DFT results

[PBE0] potassium tetrafluoroborate (KBF4) [R3m]: calculated Eg = 10.79 eV
[DD-r2SCANH] berlinite (aluminum phosphate): calculated Eg = 10.56 eV; vs observed: AlPO4 (phase not stated): optical gap = 8.1 eV
[r2SCAN+U+rVV10] CsCoO2 [I-42d]: calculated Eg = 1.53 eV
[HSE06] diphosphorus tetrabromide (P2Br4) [P-1]: calculated Eg = 2.99 eV
[HSEsol] NaCuBe2As2 [P-3m1]: calculated Eg = 1.18 eV
[PBE] aluminum antimonate (AlSbO4) [I41md]: calculated Eg = 1.27 eV
[r2SCAN] rhodium(III) oxide (Rh2O3) [Cmc21], no spin: calculated Eg = 0.38 eV; vs observed: Rh2O3 (I, R-3c): band gap = 1.4 eV
[HSE06] AlRhSe3 [Pna21]: calculated Eg = 1.06 eV